First-principles data

Compound  Space group  Functional  Electronic DOS in a window of about ±0.2 eV centered on the Fermi energy [states/eV per atom]  Mean carrier speed at the Fermi energy [10⁵ m/s]
NiPtAgAl  F-43m  DFT-PBEsol  0.510  5.870